Computed values

Task: estimate the r²SCAN result for Ba5Ga4Se10 (C2).
Answer: magnetic moment 0.00 μB/atom

Task: estimate the r²SCAN result for CrHf15O32 (P1) (remark: the magnetic order is undecided).
Answer: magnetic moment 0.04 μB/atom

Q: What does r²SCAN give for MnPt5In (P4/mmm)?
A: The magnetic moment is 0.63 μB/atom.

Q: What does r2SCAN+rVV10 give for CrB-type TaB?
A: The magnetic moment is 0.00 μB/atom.

Task: estimate the r²SCAN result for Au2ZrAl (Fm-3m).
Answer: magnetic moment 0.00 μB/atom

Q: What does rev-vdW-DF2 give for chalcopyrite-type CuPN2?
A: The magnetic moment is 0.00 μB/atom.

Q: What does r2SCAN+rVV10 give for BaCu2Se3 (Cmcm)?
A: The magnetic moment is 0.00 μB/atom.

Q: What does r2SCANh give for BiSn7O16 (Immm)?
A: The magnetic moment is 0.00 μB/atom.

Task: estimate the r2SCAN+rVV10 result for Li6CdCl8 (Fm-3m).
Answer: magnetic moment 0.00 μB/atom

Task: estimate the r²SCAN result for Co17Ni12 (I-43m).
Answer: magnetic moment 1.38 μB/atom

Task: estimate the r2SCAN+rVV10 result for Ga2TeS5 (P1).
Answer: magnetic moment 0.00 μB/atom

Q: What does r²SCAN give for Zr2SeS2 (Fddd)?
A: The magnetic moment is 0.00 μB/atom.

Q: What does HSE give for Ba16HfZr3Ti12O48 (I4mm)?
A: The magnetic moment is 0.00 μB/atom.

Q: What does r²SCAN give for samarium gallium garnet (Sm3Ga5O12) (remark: 4f moments left out)?
A: The magnetic moment is 0.00 μB/atom.

Q: What does r²SCAN give for Zn2SnSiAs4 (I-4)?
A: The magnetic moment is 0.00 μB/atom.

Q: What does vdW-DF3-opt2 give for MgBe2Te3 (Cc)?
A: The magnetic moment is 0.00 μB/atom.

Task: estimate the vdW-DF3-opt2 result for Nd2BC (C2/m) (remark: 4f moments left out).
Answer: magnetic moment 0.00 μB/atom

Task: estimate the HSE result for grattarolaite (Fe3O3(PO4)) (R3m).
Answer: magnetic moment 0.00 μB/atom

Q: What does r2SCAN+rVV10 give for MgIn2Te4 (I-4)?
A: The magnetic moment is 0.00 μB/atom.

Task: estimate the r²SCAN result for Re2Co21B6 (Fm-3m).
Answer: magnetic moment 0.82 μB/atom

Q: What does r²SCAN give for AuHf8Zr7O32 (P1) (remark: the magnetic order is undecided)?
A: The magnetic moment is 0.02 μB/atom.

Task: estimate the r²SCAN result for BaIrO2 (Cmcm) (remark: the magnetic order is undecided).
Answer: magnetic moment 0.00 μB/atom

Task: estimate the r²SCAN result for AcN (P6_3mc).
Answer: magnetic moment 0.00 μB/atom

Q: What does r2SCAN+rVV10 give for Y6GaSe2S3 (C2/m)?
A: The magnetic moment is 0.00 μB/atom.